Simulation summary

Task: estimate the HISS result for a Si dangling bond (backed by three O) near the interface of SiO2 on Si(001) under 1.5% biaxial tension (3.6 Å into the a-SiO2 from interface 2) (remark: one site in one model; the same calculation in HSE06 missed its lab check).
Answer: +1/0 CTL with respect to the VBM of Si 0.17 eV

Task: estimate the HSE06 result for an O vacancy near the interface of HfSiO4 on Si(001) (5.7 Å into the amorphous HfSiO4 from interface 2, the lower (001) face of Si against HfSiO4, at a site bonded to 2 Si) (remark: one site in one model; one charge is only metastable; this method missed its lab check).
Answer: +1/0 CTL with respect to the VBM of Si -0.85 eV, separation of the Si conduction-band bottom from the +1/0 charge-state transition level, E_CBM − ε 1.98 eV, (+1/0) charge transition level above the VBM of amorphous HfSiO4 2.34 eV and trap depth below the conduction band of amorphous HfSiO4, +1/0 transition 3.56 eV

Q: What does HSE06 give for a Si dangling bond (backed by three Si, a model of the Pb1 centre) with added SH near the interface of Si4O5N2/Si(001) (Si side of interface 2, d = 1.1 Å) (remark: one site in one model; one charge is only metastable; a lower structure may be missing; this method missed its lab check)?
A: The +1/0 CTL with respect to the VBM of Si is -0.23 eV.

Task: estimate the r2SCAN result for near-interface O vacancy in HfO2/Si(001) (defect 2.7 Å deep in amorphous HfO2 from its interface (no. 1) with the top surface of (001)-oriented Si, at a site bound to 3 Hf) (remark: one site in one model; one charge is only metastable; the same calculation in HSE06 missed its lab check).
Answer: +1/0 CTL with respect to the VBM of Si 1.06 eV

Task: estimate the TASK result for near-interface O vacancy in Al2O3/Si(001) (defect 5.4 Å deep in amorphous Al2O3 from its interface (no. 1) with the top surface of (001)-oriented Si, at a site bound to 4 Al) (remark: one site in one model; one charge is only metastable; not converged with the cell's size; a lower structure may be missing; the same calculation in HSE06 missed its lab check).
Answer: +2/+1 CTL with respect to the VBM of Si 1.99 eV and +2/0 CTL with respect to the VBM of Si 1.70 eV

Task: estimate the r2SCAN result for H_i in the interfacial region of Si3N4 on Si(001) (1.3 Å from interface 2 in a-Si3N4, bonded to 1 N for q = +1 and to 1 Si for q = -1) (remark: one site in one model; one charge is only metastable; a lower state of another sort isn't counted; the defect moves or rebonds away from this site; its depth differs with its charge; the same calculation in HSE06 missed its lab check).
Answer: 0/-1 CTL with respect to the VBM of Si -0.26 eV